Crystal	Symmetry	System	Method	Remark	Result
monoclinic NbVMo4	P2_1/m	+2.4% biaxial strain in the (001) plane	DFT-r2SCAN	doubtful	strain energy 20.21 meV per atom
tetragonal germanium disulfide (GeS2)	I-42d	+2% biaxial strain in the (100) plane, other dimensions held	MACE-MPA-0 (machine-learned potential)	-	strain energy 3.860 meV per atom; direction-averaged in-plane stress σip (positive for tension) 1.173 GPa
monoclinic ZrHfSe2Te2	P2/m	+3% uniaxial strain along [100]	DFT (LDA)	-	strain energy 2.724 meV per atom; uniaxial stress (tension positive) 0.953 GPa
cubic calcium metasilicate perovskite	Pm-3m	-2.25% biaxial strain in the (001) plane	AM05	-	strain energy 12.53 meV per atom; direction-averaged in-plane stress σip (positive for tension) -10.04 GPa
PdSe2	P21/c	-3% biaxial strain in the (010) plane	optB88-vdW	-	strain energy 13.95 meV per atom; direction-averaged in-plane stress σip (positive for tension) -3.373 GPa
trigonal Bi4As2Se3	P-3m1	+0.75% uniaxial strain along [1-100]	r2SCAN+D3(BJ)	-	strain energy 0.382 meV per atom; uniaxial stress (tension positive) 0.600 GPa
Pd3Cu3Au2	Cmmm	+2% biaxial strain in the (001) plane, other dimensions held	EAM (force field)	-	strain energy 11.09 meV per atom; direction-averaged in-plane stress σip (positive for tension) 5.971 GPa
tetragonal bismuth oxytelluride (Bi2O2Te)	I4/mmm	-0.5% uniaxial strain along [110]	DFT-r2SCAN	-	strain energy 0.261 meV per atom; uniaxial stress (tension positive) -0.705 GPa
tetragonal Hf2FePtSb2	I-42d	+2.4% biaxial strain in the (001) plane, other dimensions held	DFT-PBEsol	doubtful: two programs disagree under PBEsol	strain energy 23.67 meV per atom
orthorhombic lead dioxide (PbO2)	Pnma	+1.5% biaxial strain in the (010) plane	DFT-PBEsol	-	strain energy 2.838 meV per atom; direction-averaged in-plane stress σip (positive for tension) 2.537 GPa
orthorhombic ordered Sn0.2Ge0.4Si0.4	Imm2	+4.5% uniaxial strain along [100], other dimensions held	PET-OMat-S (machine-learned potential)	-	strain energy 16.95 meV per atom; uniaxial stress (tension positive) 4.690 GPa
monoclinic Ba2YInAg2S2Se4	C2/m	+1.5% uniaxial strain along [100]	MACE-MPA-0 (machine-learned potential)	-	strain energy 0.897 meV per atom; uniaxial stress (tension positive) 0.731 GPa
monoclinic GaAl2P3	Cc	-2% uniaxial strain along [100]	GFN1-xTB (tight binding)	-	strain energy 2.662 meV per atom; uniaxial stress (tension positive) -2.008 GPa
PtLi7	Fm-3m	+3% biaxial strain in the (001) plane	MS-B86bl	-	strain energy 1.749 meV per atom; direction-averaged in-plane stress σip (positive for tension) 0.329 GPa
alpha-As2Te3	C2/m	+1.5% shear strain between [001] and [010]	r2SCAN+D3(BJ)	-	strain energy 0.729 meV per atom; shear component of the stress tensor 0.537 GPa
tetragonal AgSc4AlSe8	P-42m	-1.2% uniaxial strain along [100]	SevenNet-l3i5 (machine-learned potential)	-	strain energy 0.219 meV per atom; uniaxial stress (tension positive) -0.181 GPa
monoclinic ordered Mg0.5Zn0.5O	Cm	-0.8% biaxial strain in the (001) plane	PET-OMat-S (machine-learned potential)	-	strain energy 0.877 meV per atom; direction-averaged in-plane stress σip (positive for tension) -1.449 GPa
tetragonal RuAl2	I4/mmm	+1% uniaxial strain along [001], other dimensions held	DFT-HSE06	-	strain energy 0.982 meV per atom; uniaxial stress (tension positive) 2.851 GPa
tetragonal Ta4Pt5Pd	P4/mmm	+4.5% uniaxial strain along [100]	EAM (force field)	-	strain energy 15.70 meV per atom; uniaxial stress (tension positive) 5.542 GPa
tetragonal Nb5Mo	P4/mmm	+1.8% shear strain between [001] and [110]	MACE-MPA-0 (machine-learned potential)	-	strain energy -0.060 meV per atom; shear component of the stress tensor -0.049 GPa
gahnite (zinc aluminate)	-	-0.5% uniaxial strain along [110]	rigid-ion Morse (force field)	-	strain energy 0.177 meV per atom; uniaxial stress (tension positive) -1.228 GPa
orthorhombic Zr2TiCo3Cu6	Fmmm	+0.8% biaxial strain in the (001) plane	PET-OMat-S (machine-learned potential)	-	strain energy 1.130 meV per atom; direction-averaged in-plane stress σip (positive for tension) 1.720 GPa
monoclinic In2AlPAs2	Pm	+2% uniaxial strain along [001]	DFT-PBEsol	-	strain energy 3.296 meV per atom; uniaxial stress (tension positive) 2.100 GPa
cubic ordered Hf0.5Zr0.5Fe2	F-43m	-1% uniaxial strain along [001]	DFT-PBEsol	-	strain energy 0.694 meV per atom; uniaxial stress (tension positive) -1.539 GPa
BaZn2Bi2	I4/mmm	+0.5% uniaxial strain along [110]	DFT-r2SCAN	doubtful: the k-mesh, or the interpolation on it, may be too coarse	strain energy 0.012 meV per atom; uniaxial stress (tension positive) 0.032 GPa
antiperovskite FeCo3N	-	+2.4% uniaxial strain along [110], other dimensions held	PET-OMat-S (machine-learned potential)	-	strain energy 5.404 meV per atom; uniaxial stress (tension positive) 6.793 GPa
chalcopyrite silver aluminum sulfide	-	+2% biaxial strain in the (100) plane, other dimensions held	DFT-PBEsol	-	strain energy 7.293 meV per atom; direction-averaged in-plane stress σip (positive for tension) 2.880 GPa
oxammite (C2H10N2O5)	-	+1.6% biaxial strain in the (100) plane	r2SCAN+D3(BJ)	-	strain energy 0.689 meV per atom; direction-averaged in-plane stress σip (positive for tension) 0.869 GPa
rhombohedral SnGeSeTe	R3m	+3% uniaxial strain along [0001]	rVV10	-	strain energy 2.124 meV per atom; uniaxial stress (tension positive) 0.757 GPa
monoclinic zinc metavanadate (ZnV2O6)	C2	-1% uniaxial strain along [100]	PET-OMat-S (machine-learned potential)	-	strain energy 0.268 meV per atom; uniaxial stress (tension positive) -0.464 GPa
TaNbCo4Mo2	P-4m2	+0.5% biaxial strain in the (001) plane	PET-OMat-S (machine-learned potential)	-	strain energy 0.347 meV per atom; direction-averaged in-plane stress σip (positive for tension) 0.823 GPa
monoclinic Y2ScAlN4	C2/m	+2% uniaxial strain along [010]	DFT-PBEsol	-	strain energy 4.080 meV per atom; uniaxial stress (tension positive) 5.372 GPa